Calculated properties

## ZnCdSiO4 (I2_12_12_1), neutral O vacancy (site 1 of 2), 28-atom cell, from the pure elements
MACE-MPA-0 (machine-learned potential) results
ΔEf: 4.93 eV